Calculated properties

At the r²SCAN on HSE06 geometries level, a H interstitial neighboring C on the Si site (H(i)–C(Si)) in 4H-carborundum (4H phase, S = 1/2 center at the Si h site, net charge 0 e, local symmetry close to Cs) shows a spin population summed over all C atoms of 0.71 electrons, a spin population summed over all H atoms of 0.05 electrons and a spin population summed over all Si atoms of 0.24 electrons.